{"formula": "zinc-blende GaP", "case": "Va_Ga-H_i pair, lowest-energy configuration for each charge state", "xc": "DD-r²SCAN", "remark": "not checked against measurements", "min eig(Pij), elastic dipole tensor, q = -2, EF − E_VBM = 0 (positive for expansion) [eV]": -5.4, "middle of the three eigenvalues of the elastic dipole P, charge state q = -2, Fermi level pinned at the VBM, P > 0 for expansion [eV]": -2.7, "largest eigenvalue of the defect force-dipole tensor at charge -2, with the Fermi level at the valence band edge (positive when the defect expands the lattice) [eV]": -2.7}
{"formula": "zinc-blende SiGe", "sg": "F-43m", "case": "Pd_Si, ordered alloy, lowest-energy configuration for each charge state", "xc": "r2SCAN meta-GGA", "remark": "the same atoms are lower as another defect; the spin is unsure; not checked against measurements", "lowest principal elastic dipole moment at charge 0 (positive sign: defect expands the lattice) [eV]": -3.9, "P2 (q = 0), elastic dipole tensor eigenvalue with P1 ≤ P2 ≤ P3 (positive for expansion) [eV]": -3.9, "largest principal value of the elastic dipole tensor in charge state 0 (positive for lattice expansion) [eV]": 9.1}
{"formula": "alpha-Al2O3", "case": "Ta_Al, lowest-energy configuration for each charge state", "xc": "DD-r²SCAN", "remark": "not checked against measurements", "min eig(Pij), elastic dipole tensor, q = +2, EF − E_VBM = 0 (positive for expansion) [eV]": 11.3, "middle of the three eigenvalues of the elastic dipole P, charge state q = +2, Fermi level pinned at the VBM, P > 0 for expansion [eV]": 11.3, "largest eigenvalue of the defect force-dipole tensor at charge +2, with the Fermi level at the valence band edge (positive when the defect expands the lattice) [eV]": 26.8}
{"formula": "alpha-quartz SiO2", "case": "Ir_i, lowest-energy configuration for each charge state", "xc": "HSE06 hybrid DFT", "remark": "the supercell may bias an open shell's anisotropy; not checked against measurements", "min eig(Pij), elastic dipole tensor, q = +2, EF − E_VBM = 0 (positive for expansion) [eV]": -4.8, "middle of the three eigenvalues of the elastic dipole P, charge state q = +2, Fermi level pinned at the VBM, P > 0 for expansion [eV]": 3.5, "largest eigenvalue of the defect force-dipole tensor at charge +2, with the Fermi level at the valence band edge (positive when the defect expands the lattice) [eV]": 6.1}
{"formula": "A-type La2O3", "case": "Va_O, lowest-energy configuration for each charge state", "xc": "HSE06 hybrid DFT", "remark": "the supercell may bias an open shell's anisotropy; not checked against measurements", "min eig(Pij), elastic dipole tensor, q = +1, EF − E_VBM = 0 (positive for expansion) [eV]": 2.6, "middle of the three eigenvalues of the elastic dipole P, charge state q = +1, Fermi level pinned at the VBM, P > 0 for expansion [eV]": 4.5, "largest eigenvalue of the defect force-dipole tensor at charge +1, with the Fermi level at the valence band edge (positive when the defect expands the lattice) [eV]": 4.5}
{"formula": "c-Si", "case": "N_Si-Sn_Si pair, lowest-energy configuration for each charge state", "xc": "r2SCAN meta-GGA", "lowest principal elastic dipole moment at charge 0 (positive sign: defect expands the lattice) [eV]": -10.7, "P2 (q = 0), elastic dipole tensor eigenvalue with P1 ≤ P2 ≤ P3 (positive for expansion) [eV]": -10.7, "largest principal value of the elastic dipole tensor in charge state 0 (positive for lattice expansion) [eV]": 0.4}
{"formula": "2H-AlN", "case": "B_Al-Va_Al pair, lowest-energy configuration for each charge state", "xc": "HSE06 hybrid DFT", "remark": "not checked against measurements", "min eig(Pij), elastic dipole tensor, q = -2, EF − E_VBM = 0 (positive for expansion) [eV]": -20.0, "middle of the three eigenvalues of the elastic dipole P, charge state q = -2, Fermi level pinned at the VBM, P > 0 for expansion [eV]": 0.2, "largest eigenvalue of the defect force-dipole tensor at charge -2, with the Fermi level at the valence band edge (positive when the defect expands the lattice) [eV]": 4.7}
{"formula": "cubic In2O3", "case": "Al_In, lowest-energy configuration for each charge state", "xc": "r2SCAN meta-GGA", "remark": "not checked against measurements", "lowest principal elastic dipole moment at charge 0 (positive sign: defect expands the lattice) [eV]": -13.2, "P2 (q = 0), elastic dipole tensor eigenvalue with P1 ≤ P2 ≤ P3 (positive for expansion) [eV]": -13.2, "largest principal value of the elastic dipole tensor in charge state 0 (positive for lattice expansion) [eV]": -11.4}